Simulation summary

monoclinic (P21/c) Hf0.5Zr0.5O2 with Co on 6.25% of the cation sites and compensating vacancies on 3.12% of the O sites, stress-free, one quasi-random Hf15Zr15Co2O62 cell
functional: HSE06 on r2SCAN+rVV10 geometries
remark: not checked against measurements
calculated energy band gap (counting any defect levels): 4.40 eV

polar orthorhombic (Pca21) ZrO2 with Co on 3.12% of the cation sites and compensating vacancies on 1.56% of the O sites, stress-free, one quasi-random Zr31CoO63 cell, uniform polarization reversal through the tetragonal structure
functional: HSE06 on r2SCAN+rVV10 geometries
calculated energy band gap (at the transition state): 4.52 eV

polar orthorhombic (space group No. 29) ZrO2 co-substituted with Y (6.25% of cation sites) and Ga (6.25% of cation sites) plus compensating O-site vacancies (3.12% of O sites), stress-free, one quasi-random Zr28Y2Ga2O62 cell
functional: HSE06 on r2SCAN+rVV10 geometries
remark: not checked against measurements
calculated energy band gap (counting any defect levels): 5.13 eV

wurtzite GaN with Zn on 6.25% of the cation sites and compensating vacancies on 2.08% of the N sites, stress-free, one quasi-random Ga45Zn3N47 cell, uniform polarization reversal through the layered hexagonal structure
functional: HSE06 on r2SCAN+rVV10 geometries
calculated energy band gap (at the transition state): 1.62 eV